otherwise H-terminated Si(001)-(2×1), reaction Br* + H* → HBr(g) (recombinative desorption) at neighbouring atoms of two dimers in one row (Si-Br and Si-H), 2.36 nm² cell by RPBE//r2SCAN+rVV10 (remark: r2SCAN+rVV10 missed its lab check on barriers) -> activation energy 2.68 eV, ΔE‡_rev (adsorbed products) -0.03 eV, overall reaction barrier, maximum energy rise from any state to a subsequent state, including product desorption 2.79 eV
lone tin atom on a free-standing one-layer 1T-HfSe₂ membrane with one missing Se atom in the top face by HSE06+rVV10 on r2SCAN+rVV10 geometries (remark: the same calculation in r2SCAN+rVV10 missed its lab check) -> Eb at the lowest-energy site, relative to the free atom (positive = bound) 3.08 eV, ETS (through-sheet penetration, free atom = 0) 0.06 eV, energy at the global minimum site vs. adatom on the pristine sheet -1.13 eV, energy relative to an adatom on the pristine sheet at the transition state for passing through 2.02 eV
gas-phase reaction IrCp(CO)(OH2) → IrCp(OH2) + CO by a collision-limit estimate on PBE0-D3(BJ) (remark: not checked against measurements) -> log10 of the upper limit to the high-pressure-limit rate constant (s⁻¹) at 200 °C -13.1, log10 of the upper limit to the high-pressure-limit rate constant (s⁻¹) at 300 °C -7.5, log10 of the upper limit to the high-pressure-limit rate constant (s⁻¹) at 400 °C -3.6
I-atom loss on electron ionization of gaseous RuOI₂ (products: RuOI⁺ + I + 2 e⁻) by B2GP-PLYP-D3(BJ)//ωB97X-D3(BJ) (remark: not checked against measurements; a ground state's spin is unsure) -> thermodynamic energy threshold E_thr at 0 K 11.61 eV
ScF₃(100) (5-fold-coordinated site), reaction ScBr3* → Sc vacancy + ScBr3(g) at a top Sc atom (originally bonded to 5 F), 1.62 nm² cell by HSE06-D3(BJ)//r2SCAN+rVV10 (remark: not checked against measurements; a state may be metastable; the vacancy's form may be peculiar to r2SCAN+rVV10) -> desorption energy (E_des) of the etch product 5.41 eV
pristine Rh(111), N atom (bonded to 2 H and C, and to Rh of the surface) of intact adsorbed aniline, coverage 1.01 per nm² by RPBE ΔSCF on r2SCAN+rVV10 geometries (remark: its lab check passed, but had no case like this) -> Fermi-referenced N 1s XPS binding energy calibrated to a single measured peak 400.26 eV
Si-N bond breaking by F⁻(aq) in SiCN modeled as a Si(NH₂)₃-NHSi(CH₃)₃ cluster, 3 further explicit waters, etchant at 1 mol/L, associative path by PBE0-D3(BJ)/SMD//B3LYP-D4 (remark: this method missed its lab check) -> Gibbs free energy of the product complex relative to the separated reactants at 25 °C 16.4 kJ/mol
Ge-alloyed polar Pca2₁ Hf₀.₅Zr₀.₅O₂ with Ge on 6.25% of cation sites, (001) film at -2% biaxial strain, one quasi-random Hf15Zr15Ge2O64 cell, uniform polarization reversal with oxygen crossing the cation planes, through Pbcm by r2SCAN+rVV10 -> volume per cation site at the transition state 32.06 Å^3, calculated band gap (at the transition state) 4.17 eV
Mg_Hf–V_O pair at the 180° (010) DW in polar o-phase Hf₀.₅Zr₀.₅O₂ (Pca2_1), with the tetragonal pattern reversed and the polar layers in register, which is locally Pbca, cations ordered in planes that alternate along c, charge 0, defect at (0, 0, 0) and (0.25, -0.25, 0.25) of the non-polar parent's cell, 3-fold O site, one defect per 53 Å² of wall by r2SCAN on r2SCAN+rVV10 geometries (remark: not checked against measurements) -> defect–domain-wall binding energy (positive = attractive) 0.037 eV, magnitude of ΔE between the domains on either side of the wall 0.000 eV
dissociation of adsorbed Ti(NH₂)F₂ into adsorbed Ti(NH)F₂ and H on the N/Ti-terminated TiN(100) surface by RPBE//rev-vdW-DF2 (remark: this method puts whole depositions too far uphill) -> energy of reaction with all species adsorbed separately 0.26 eV
HF on Si-terminated hexagonal MoSi₂(10-11) by optB88-vdW//rev-vdW-DF2 (remark: the same calculation in rev-vdW-DF2 missed its lab check on binding energies) -> adsorption free energy in the harmonic approximation at 200 °C and 10 Pa 0.67 eV, adsorption free energy in the harmonic approximation at 300 °C and 10 Pa 0.85 eV, adsorption free energy in the harmonic approximation at 400 °C and 10 Pa 1.03 eV
As₂Se₃ [C2/m], interstitial oxygen atom by r2SCAN+rVV10 with HSE06 band edges (remark: a lower state may be missing; this method missed its lab check) -> (0/2−) defect level above the top of the valence band 0.58 eV, (0/2−) defect level below the bottom of the conduction band 0.48 eV